When Ba₃PtPd₈ (space group R-3m) is calculated with DFT (PBEsol), the mean atomic volume is 20 A^3/atom.
We ran hybrid DFT (HSE06) on Pd₄Ag₂AlGa (space group Pmmm) (SL with (m, n) = (1, 1)) and found that its computed E_gap is 0.0 eV.